DFT results

crystal; system; method; remark; result
clean (110) facet of W; "reaction Ta(NtBu)(NMe2)3 → C10H26N4Ta* + H* (by C-H scission; Ta(NtBu)(NMe2)3 = (tert-butylimido)tris(dimethylamido)tantalum) at a full inhibitor layer of butanethiol (bound by BuSH → C4H9S* + ½ H2; 6.1 per nm²), A = 1.48 nm², P = 10 Pa"; transition-state theory on optB88-vdW//r2SCAN+rVV10; "not checked against measurements; from a constrained structure, not a true saddle; with estimated vibrations"; "Arrhenius E_a of the reaction from the adsorbed state at 250 °C 6.23 eV; log k (base 10, k in s⁻¹) for the surface reaction from the adsorbed state at 250 °C -50.9; log10 γ (γ = reaction probability per collision) at 250 °C -64.0"
TiN(100) (clean surface); "reaction [C6H6N]* + TiI4 → I* + [C6H6N]TiI3* at a full inhibitor layer of aniline (bound by aniline → C6H6N* + ½ H2; 4.5 per nm²), A = 1.78 nm², P = 10 Pa"; transition-state theory on optB88-vdW//r2SCAN+rVV10; "not checked against measurements; a higher saddle may lie on the way; from a constrained structure, not a true saddle; with estimated vibrations"; "Arrhenius E_a of the reaction from the adsorbed state at 400 °C 2.29 eV; log k (base 10, k in s⁻¹) for the surface reaction from the adsorbed state at 400 °C -4.9; log10 of the forward turnover frequency in s⁻¹ at 400 °C, neglecting the reverse reaction -14.6"
clean (0001) facet of Co; "reaction C2H3O2* + H2 → AcOH + H* at a full inhibitor layer of acetic acid (bound by AcOH → C2H3O2* + ½ H2; 6.8 per nm²), A = 1.47 nm², P = 10 Pa"; transition-state theory on r2SCAN+rVV10; "this method missed its lab check on layers' densities and losses; includes a rearrangement of the surface"; "Arrhenius E_a of the reaction from the adsorbed state at 250 °C 0.16 eV; lg(A/s⁻¹) for the forward reaction of the adsorbed reactant, T = 250 °C 13.1; log k (base 10, k in s⁻¹) for the surface reaction from the adsorbed state at 250 °C 11.6"
disordered RuO2 layer on Ru(0001), with 3.8 OH per nm² (a model of ruthenium's native oxide); "reaction C2H3O2* + H2O → AcOH + OH* at a full inhibitor layer of acetic acid (bound by AcOH + OH* → C2H3O2* + H2O; 3.8 per nm²), 1.57 nm² cell, gas at 10 Pa"; transition-state theory on optB88-vdW//r2SCAN+rVV10; "r2SCAN+rVV10 missed its lab check on layers' densities and losses; its electronic state is in doubt; one patch of a glass that a learned potential made; other bonds change too; with estimated vibrations"; "Arrhenius E_a of the reaction from the adsorbed state at 250 °C 1.47 eV; log k (base 10, k in s⁻¹) for the surface reaction from the adsorbed state at 250 °C 1.9; log10 γ (γ = reaction probability per collision) at 250 °C -8.3"
bare C54-TiSi2(001); "reaction C6H9* + H2 → hexyne + H* at a full inhibitor layer of 3-hexyne (bound by hexyne → C6H9* + H*; 2.6 per nm²), 1.57 nm² cell, gas at 10 Pa"; transition-state theory on r2SCAN+rVV10; "this method missed its lab check on layers' densities and losses; the slab has a lower form"; "Arrhenius E_a of the reaction from the adsorbed state at 250 °C 0.64 eV; lg(A/s⁻¹) for the forward reaction of the adsorbed reactant, T = 250 °C 12.5; log k (base 10, k in s⁻¹) for the surface reaction from the adsorbed state at 250 °C 6.3; log10 γ (γ = reaction probability per collision) at 250 °C -13.7"
amorphous HfO2 with a surface F density of 6.7 nm⁻²; "reaction [C4H9S]* + MoO2Cl2 → Cl* + [C4H9S]MoO2Cl at a full inhibitor layer of butanethiol (bound by BuSH + F* → C4H9S* + HF; 4.2 per nm²), less one molecule per cell,, A = 1.19 nm², P = 10 Pa"; transition-state theory on r2SCAN+rVV10; "not checked against measurements; from a constrained structure, not a true saddle; one patch of a glass that a learned potential made; the slab has a lower form; the true top may be higher; with estimated vibrations"; "Arrhenius E_a of the reaction from the adsorbed state at 400 °C 0.83 eV; lg(A/s⁻¹) for the forward reaction of the adsorbed reactant, T = 400 °C 13.2; log k (base 10, k in s⁻¹) for the surface reaction from the adsorbed state at 400 °C 7.0; log10 γ (γ = reaction probability per collision) at 400 °C -3.2"
amorphous MoO3 with 4.1 OH/nm² (model of the native oxide on Mo); reaction Ru(PhEt)(Et-chd) → Ru(PhEt)* + Et-chd (Ru(PhEt)(Et-chd) = (1-ethyl-1,4-cyclohexadiene)(ethylbenzene)ruthenium), A = 1.46 nm², P = 10 Pa; transition-state theory on rev-vdW-DF2//r2SCAN+rVV10; "this method missed its lab check on sticking probabilities; a lower path may exist; an upper limit; from a constrained structure, not a true saddle; its electronic state is in doubt; one patch of a glass that a learned potential made; with estimated vibrations"; "Arrhenius E_a of the reaction from the adsorbed state at 250 °C 1.08 eV; log k (base 10, k in s⁻¹) for the surface reaction from the adsorbed state at 250 °C 2.7; log10 γ (γ = reaction probability per collision) at 250 °C -0.5"
bare amorphous Al2O3; "reaction [C6H6N]* + Ru(tmm)(CO)3 → [C6H6N]Ru(tmm)(CO)2* + CO (Ru(tmm)(CO)3 = tricarbonyl(trimethylenemethane)ruthenium) at a full inhibitor layer of aniline (bound by aniline → C6H6N* + H*; 2.7 per nm²), 1.11 nm² cell, gas at 10 Pa"; transition-state theory on ωB97M-V//r2SCAN+rVV10; "not checked against measurements; an unconfirmed saddle; one patch of a glass that a learned potential made; with estimated vibrations"; "Arrhenius E_a of the reaction from the adsorbed state at 250 °C 2.13 eV; log k (base 10, k in s⁻¹) for the surface reaction from the adsorbed state at 250 °C -6.4; log10 of the backward rate constant (s⁻¹) at 250 °C 4.7; log10 γ (γ = reaction probability per collision) at 250 °C -14.3"
bare Mo(110); "reaction MoF6 → MoF4* + F* + F* at a full inhibitor layer of butylphosphonic acid (bound by BuPO3H2 → PC4H10O3* + ½ H2; 5.9 per nm²), 1.54 nm² cell, gas at 10 Pa"; transition-state theory on r2SCAN+rVV10; "not checked against measurements; a higher saddle may lie on the way; an inhibitor lifts off the surface, over an unknown barrier; each molecule is taken to wait as the bound ion; from a constrained structure, not a true saddle; includes a rearrangement of the surface; the adsorbed precursor is ionized, so this holds only at about one per cell; the inhibitors move aside, over an unknown barrier; the top may be a constrained point on the way into the layer; with estimated vibrations"; "Arrhenius E_a of the reaction from the adsorbed state at 400 °C 2.51 eV; lg(A/s⁻¹) for the forward reaction of the adsorbed reactant, T = 400 °C 12.3; log k (base 10, k in s⁻¹) for the surface reaction from the adsorbed state at 400 °C -6.4; log10 of the forward turnover frequency in s⁻¹ at 400 °C, neglecting the reverse reaction -7.4"
amorphous Si3N4 with surface densities of 4.3 NH2 and 4.3 NH per nm²; "reaction N-H* + Ru(tmm)(CO)3 → N-Ru(CO)3(tmm·H)* (Ru(tmm)(CO)3 = tricarbonyl(trimethylenemethane)ruthenium) at a full inhibitor layer of pinacolborane (bound by HBpin + H* → BC6H12O2* + H2; 1.7 per nm²), less one molecule per cell,, A = 1.16 nm², P = 10 Pa"; transition-state theory on ωB97M-V//r2SCAN+rVV10; "not checked against measurements; its edge-sharing tetrahedra may be unusually reactive; one patch of a glass that a learned potential made; the slab has a lower form; with estimated vibrations"; "Arrhenius E_a of the reaction from the adsorbed state at 250 °C 1.37 eV; log k (base 10, k in s⁻¹) for the surface reaction from the adsorbed state at 250 °C -0.1; log10 of the backward rate constant (s⁻¹) at 250 °C 5.5; log10 of the forward turnover frequency in s⁻¹ at 250 °C, neglecting the reverse reaction -5.9"
Si0.5Ge0.5(100) surface with each dimer's Si bearing OH and its Ge bearing H, on alternate sides of the dimer row; reaction Ge-H* + RuO4 → Ge-(RuO4·H)*, A = 1.22 nm², P = 10 Pa; transition-state theory on optB88-vdW//r2SCAN+rVV10; "r2SCAN+rVV10 missed its lab check on sticking probabilities; a lower, reacted state exists; an electron probably moves on adsorption; its electronic state is in doubt; one random arrangement of the alloy"; "Arrhenius E_a of the reaction from the adsorbed state at 250 °C 0.08 eV; log k (base 10, k in s⁻¹) for the surface reaction from the adsorbed state at 250 °C 11.3"
hydroxylated rutile-type SnO2(110) with 4.7 μ1-OH and 4.7 μ2-OH per nm²; reaction O-H* + MoO2Cl2 → O-MoO2Cl* + HCl, A = 1.29 nm², P = 10 Pa; transition-state theory on ωB97M-V//r2SCAN+rVV10; "r2SCAN+rVV10 missed its lab check on sticking probabilities; sensitive to the slab's thickness"; "Arrhenius E_a of the reaction from the adsorbed state at 250 °C 0.67 eV; log k (base 10, k in s⁻¹) for the surface reaction from the adsorbed state at 250 °C 6.9; log10 of the backward rate constant (s⁻¹) at 250 °C 9.6; log10 γ (γ = reaction probability per collision) at 250 °C -1.3"
clean (10-10) facet of Ru; "reaction Ru(EtCp)2 → C14H17Ru* + H* (by C-H scission; Ru(EtCp)2 = bis(ethylcyclopentadienyl)ruthenium) at a full inhibitor layer of (dimethylamino)trimethylsilane (bound by SiMe3(NMe2) → SiC5H14N* + ½ H2; 2.2 per nm²), A = 0.92 nm², P = 10 Pa"; transition-state theory on optB88-vdW//r2SCAN+rVV10; "not checked against measurements; its electronic state is in doubt; r2SCAN+rVV10's magnetism here may be an artefact; with estimated vibrations"; "Arrhenius E_a of the reaction from the adsorbed state at 250 °C 0.63 eV; log k (base 10, k in s⁻¹) for the surface reaction from the adsorbed state at 250 °C 7.5; log10 of the backward rate constant (s⁻¹) at 250 °C 5.9; log10 γ (γ = reaction probability per collision) at 250 °C 0.0"
bare NiSi(010), in the setting Pnma, whose b is the shortest axis; "reaction Hf(NMe2)4 → Hf(NMe2)3* + NMe2* (with further changes of bonds; Hf(NMe2)4 = tetrakis(dimethylamido)hafnium), 1.13 nm² cell, gas at 10 Pa"; transition-state theory on rev-vdW-DF2//r2SCAN+rVV10; "this method missed its lab check on sticking probabilities; a lower path may exist; crowded by its periodic images; other bonds change too; the slab has a lower form"; "Arrhenius E_a of the reaction from the adsorbed state at 250 °C 0.99 eV; log k (base 10, k in s⁻¹) for the surface reaction from the adsorbed state at 250 °C 4.1; log10 of the backward rate constant (s⁻¹) at 250 °C 1.5; log10 of the forward turnover frequency in s⁻¹ at 250 °C, neglecting the reverse reaction 3.8"
hydroxylated hexagonal La2O3(0001) (10.0 OH/nm²); "reaction Ru(tmm)(CO)3 → RuC7H6O3* (in which the surface's O-H bond parts; Ru(tmm)(CO)3 = tricarbonyl(trimethylenemethane)ruthenium) at a full inhibitor layer of butanethiol (bound by BuSH + OH* → C4H9S* + H2O; 5.8 per nm²), A = 1.20 nm², P = 10 Pa"; transition-state theory on ωB97M-V//r2SCAN+rVV10; "not checked against measurements; from a constrained structure, not a true saddle; the slab has a lower form; the surface has many forms, and lower ones may exist; with estimated vibrations"; "Arrhenius E_a of the reaction from the adsorbed state at 250 °C 5.71 eV; log k (base 10, k in s⁻¹) for the surface reaction from the adsorbed state at 250 °C -42.7; log10 γ (γ = reaction probability per collision) at 250 °C -57.3"
amorphous SiO2 with 4.1 OH nm⁻² after the reaction O-H* + WCl5 → O-WCl4* + HCl; reaction WCl4* + H2 → WHCl3* + HCl, A = 1.45 nm², P = 10 Pa; transition-state theory on HSE06-D3(BJ)//r2SCAN+rVV10; "not checked against measurements; one patch of a glass that a learned potential made; the precursor's own reaction is doubtful; the saddle may be that of another motion; the slab has a lower form"; "Arrhenius E_a of the reaction from the adsorbed state at 250 °C 0.95 eV; log k (base 10, k in s⁻¹) for the surface reaction from the adsorbed state at 250 °C 2.3; log10 of the backward rate constant (s⁻¹) at 250 °C 12.1; log10 γ (γ = reaction probability per collision) at 250 °C -10.7"
clean (111) facet of Cu; "reaction [C6H5N]H* + Cu(hfac)2 → [C6H5N]Cu(hfac)* + Hhfac (Cu(hfac)2 = bis(hexafluoroacetylacetonato)copper) at a full inhibitor layer of aniline (bound by aniline → C6H6N* + ½ H2; 5.4 per nm²), A = 1.48 nm², P = 10 Pa"; transition-state theory on optB88-vdW//r2SCAN+rVV10; "not checked against measurements; a lower path may exist; crowded by its periodic images; from a constrained structure, not a true saddle; with estimated vibrations"; "Arrhenius E_a of the reaction from the adsorbed state at 250 °C 6.30 eV; log k (base 10, k in s⁻¹) for the surface reaction from the adsorbed state at 250 °C -46.7"
hydroxylated wurtzite ZnO(0001) (5.6 bridging OH/nm²); "reaction Ru(tmm)(CO)3 → RuC7H6O3* (in which the surface's O-H bond parts; Ru(tmm)(CO)3 = tricarbonyl(trimethylenemethane)ruthenium) at a full inhibitor layer of (dimethylamino)trimethylsilane (bound by SiMe3(NMe2) + H* → SiC3H9* + C2H7N; 2.8 per nm²), A = 1.44 nm², P = 10 Pa"; transition-state theory on r2SCAN+rVV10; "not checked against measurements; the polar slab has an unscreened field; with estimated vibrations"; "Arrhenius E_a of the reaction from the adsorbed state at 250 °C 1.70 eV; lg(A/s⁻¹) for the forward reaction of the adsorbed reactant, T = 250 °C 13.0; log k (base 10, k in s⁻¹) for the surface reaction from the adsorbed state at 250 °C -3.3; log10 of the backward rate constant (s⁻¹) at 250 °C 11.3; log10 of the forward turnover frequency in s⁻¹ at 250 °C, neglecting the reverse reaction -14.2"
clean CoSi2(111) surface with Si-Co-Si trilayer termination; "reaction [C4H9S]* + HfCl4 → Cl* + [C4H9S]HfCl3 at a full inhibitor layer of butanethiol (bound by BuSH → C4H9S* + H*; 3.6 per nm²), A = 1.10 nm², P = 10 Pa"; transition-state theory on rev-vdW-DF2//r2SCAN+rVV10; "not checked against measurements; from a constrained structure, not a true saddle; with estimated vibrations"; "Arrhenius E_a of the reaction from the adsorbed state at 250 °C 0.78 eV; log k (base 10, k in s⁻¹) for the surface reaction from the adsorbed state at 250 °C 5.1; log10 γ (γ = reaction probability per collision) at 250 °C -8.9"
wurtzite CoO(0001) with 5.7 bridging OH per nm² (a model of native cobalt oxide); "reaction [C4H10O3P]* + Ru(tmm)(CO)3 → [C4H10O3P]Ru(tmm)(CO)2* + CO (Ru(tmm)(CO)3 = tricarbonyl(trimethylenemethane)ruthenium) at a full inhibitor layer of butylphosphonic acid (bound by BuPO3H2 → PC4H10O3* + H*; 2.8 per nm²), A = 1.40 nm², P = 10 Pa"; transition-state theory on r2SCAN+rVV10; "not checked against measurements; an unconfirmed saddle; with estimated vibrations"; "Arrhenius E_a of the reaction from the adsorbed state at 250 °C 1.84 eV; lg(A/s⁻¹) for the forward reaction of the adsorbed reactant, T = 250 °C 13.0; log k (base 10, k in s⁻¹) for the surface reaction from the adsorbed state at 250 °C -4.7; log10 of the backward rate constant (s⁻¹) at 250 °C 9.0; log10 γ (γ = reaction probability per collision) at 250 °C -17.3"
a-TiO2 (4.1 OH/nm²); reaction Mo(C6H6)2 → Mo(C6H6)* + C6H6, A = 1.46 nm², P = 10 Pa; transition-state theory on r2SCAN+rVV10; "this method missed its lab check on sticking probabilities; a lower path may exist; a spin crossing wasn't calculated; an electron probably moves on adsorption; one patch of a glass that a learned potential made; the adsorbed molecule is an ion; the saddle covers only part of the step; the saddle may be that of another motion"; "Arrhenius E_a of the reaction from the adsorbed state at 250 °C 1.05 eV; lg(A/s⁻¹) for the forward reaction of the adsorbed reactant, T = 250 °C 13.1; log k (base 10, k in s⁻¹) for the surface reaction from the adsorbed state at 250 °C 2.9"
2×1-reconstructed Ge(100) with both atoms of each dimer terminated by one H apiece; reaction Ge-H* + Hf(NMe2)4 → Ge-Hf(NMe2)3* + HNMe2 (Hf(NMe2)4 = tetrakis(dimethylamido)hafnium), A = 1.28 nm², P = 10 Pa; transition-state theory on HSE06-D3(BJ)//r2SCAN+rVV10; r2SCAN+rVV10 missed its lab check on sticking probabilities; "Arrhenius E_a of the reaction from the adsorbed state at 250 °C 0.32 eV; log k (base 10, k in s⁻¹) for the surface reaction from the adsorbed state at 250 °C 9.5; log10 of the backward rate constant (s⁻¹) at 250 °C 10.2; log10 γ (γ = reaction probability per collision) at 250 °C -2.3"
bare cubic TaN(100), distorted; "reaction [C2H5O]* + Hf(NMe2)4 → NMe2* + [C2H5O]Hf(NMe2)3 (Hf(NMe2)4 = tetrakis(dimethylamido)hafnium) at a full inhibitor layer of ethanol (bound by EtOH → C2H5O* + ½ H2; 7.8 per nm²), 1.54 nm² cell, gas at 10 Pa"; transition-state theory on r2SCAN+rVV10; "not checked against measurements; a structure isn't fully relaxed; a surface atom is drawn up, over an unknown barrier; from a constrained structure, not a true saddle; its electronic state is in doubt; the ideal slab's distortion is peculiar to this cell; with estimated vibrations"; "Arrhenius E_a of the reaction from the adsorbed state at 250 °C 3.94 eV; lg(A/s⁻¹) for the forward reaction of the adsorbed reactant, T = 250 °C 6.6; log k (base 10, k in s⁻¹) for the surface reaction from the adsorbed state at 250 °C -31.4; log10 γ (γ = reaction probability per collision) at 250 °C -46.0"
Si(110) at 1 ML H coverage (one H on every top-layer Si); reaction Si-H* + Ge2H6 → Si-GeH3* + GeH4, A = 1.25 nm², P = 10 Pa; transition-state theory on HSE06-D3(BJ)//r2SCAN+rVV10; "r2SCAN+rVV10 missed its lab check on sticking probabilities; a lower path may exist; with estimated vibrations"; "Arrhenius E_a of the reaction from the adsorbed state at 250 °C 2.40 eV; log k (base 10, k in s⁻¹) for the surface reaction from the adsorbed state at 250 °C -11.0; log10 γ (γ = reaction probability per collision) at 250 °C -23.8"